* TiB₂ in P6/mmm, decohesion between adjacent (112̄0) planes, AlB₂ structure, interlayer spacing of 1.51 Å at the cut, mixed Ti/B termination on both faces: r2SCAN bonds cut per unit area of the cleavage plane 59.2 per nm², constrained (uniaxial-strain) modulus M normal to the plane 677 GPa
* IrSi in Pnma, decohesion between adjacent (101) planes, MnP-type cell with c > a > b, cleaved at a 0.98 Å layer spacing, leaving Si atoms topmost on each face: r2SCAN bonds cut per unit area of the cleavage plane 44.1 per nm², constrained (uniaxial-strain) modulus M normal to the plane 416 GPa
* SiC in P6₃mc, decohesion between adjacent (0001) planes, wz, cut across a 1.90 Å interplanar spacing, Si/C terminations on opposite sides: r2SCAN bonds cut per unit area of the cleavage plane 12.2 per nm², constrained (uniaxial-strain) modulus M normal to the plane 578 GPa
* TiAl₃ in I4/mmm, decohesion between adjacent (100) planes, D0₂₂ structure, separation between atomic planes 1.91 Å apart, both new surfaces Ti+Al-terminated: r2SCAN bonds cut per unit area of the cleavage plane 48.9 per nm², constrained (uniaxial-strain) modulus M normal to the plane 211 GPa
* PdSi in Pnma, decohesion between adjacent (101) planes, MnP-type cell with c > a > b, cleaved at a 0.85 Å layer spacing, leaving Si atoms topmost on each face: r2SCAN bonds cut per unit area of the cleavage plane 41.9 per nm², constrained (uniaxial-strain) modulus M normal to the plane 283 GPa
* Hf in P6₃/mmc, decohesion between adjacent (101̄1) planes, interlayer spacing 2.02 Å at the cleavage plane: r2SCAN bonds cut per unit area of the cleavage plane 38.1 per nm², constrained (uniaxial-strain) modulus M normal to the plane 196 GPa